{"formula": "the reaction MoBr4* → MoBr3* + Br* on Si-terminated tetragonal MoSi2(112) precovered with 6.5 CH3 per nm²", "case": "1.24 nm² cell", "xc": "RPBE//rev-vdW-DF2", "remark": "the layer has a lower arrangement that the search missed; the surface itself rearranges; the layer rearranges into a higher form than its reference, and a lower one may exist; may include a further rebuilding of the surface", "ETS relative to the gas-phase reactant [eV]": 3.84}
{"formula": "orthorhombic MgZnO₂", "sg": "#26", "case": "Ni interstitial, ordered alloy, under the most favorable growth conditions for the defect, Δμ_Ni = 0 eV relative to the elemental phase", "xc": "r2SCAN with HSE06 band edges", "remark": "a lower state may be missing; not checked against measurements", "defect formation energy ΔHD,q (q = +1, EF = EV) [eV]": 0.45, "defect formation energy ΔHD,q (q = 0, EF = EV) [eV]": 3.41}